First-principles data

PET-MAD-S 1.6 (machine-learned potential) gives CuTi [P4/nmm, No. 129] (ε_biax = -4.5% in the (001) plane) (remark: without LO-TO splitting) a highest-frequency Γ mode without LO–TO splitting of 304 cm^-1.